DFT results

crystal & system & functional & remark & result \\
\hline
gas-phase dissociative ionization e⁻ + Ru(C4H6) → Ru⁺ + 1,3-C4H6 + 2 e⁻ & ligand: butadiene & CCSD(T)//ωB97X-D3(BJ) & not checked against measurements; a large triples correction; an atom's spin-orbit lowering may be too small & thermochemical threshold E_th(0 K) 9.68 eV \\
amorphous In-Zn mixed oxide with a molar In-to-Zn ratio of 2:1 & Zn atom (neighbours O at 1.85, 1.92, 2.01 and 2.48 Å; nearest metal Zn at 2.98 Å; 1.92 Å from the defect) at an O vacancy (charge +2; the missing O was bonded to 3 In and 1 Zn; nearest metals Zn at 1.9 Å, In at 2.3 Å, In at 2.6 Å, In at 2.7 Å and In at 3.2 Å) & HSE06 on r2SCAN geometries & such values missed their lab check; a learned potential made the glass & ⁶⁷Zn quadrupole coupling constant (C_Q) 47.8 MHz; asymmetry parameter of the nuclear quadrupole interaction 0.64 \\
Mo-site Ba in free-standing 2H-MoS2 single layer & - & rev-vdW-DF2 & the same atoms are lower as another defect; a lower bound, as the guest's own compounds aren't counted; not checked against measurements & formation energy of the neutral defect, Mo-rich, relative to body-centred cubic Ba 5.34 eV; formation energy of the neutral defect, S-rich, relative to body-centred cubic Ba 2.66 eV \\
tetragonal (P42/nmc) Hf0.5Zr0.5O2 with Bi on 12.5% of the cation sites and compensating vacancies on 3.12% of the O sites & stress-free, one quasi-random Hf14Zr14Bi4O62 cell & HSE06 on r2SCAN+rVV10 geometries & not checked against measurements; the tetragonal cell is distorted, and is tetragonal only on average & calculated energy band gap (counting any defect levels) 4.42 eV \\